Au3In5Sb (No. 44) / DFT-r2SCAN / energy of formation -0.25 eV per atom
RuIrF6 (No. 148) / r2SCAN+rVV10 / energy of formation -1.71 eV per atom
cotunnite HfO2 / DFT-r2SCAN / energy of formation -3.69 eV per atom [lab value: HfO2 (monoclinic, P21/c): formation enthalpy -1144 kJ/mol, or -3.953 eV/atom]
Cr2Mo2N5 (No. 139) / r2SCANh / energy of formation -0.58 eV per atom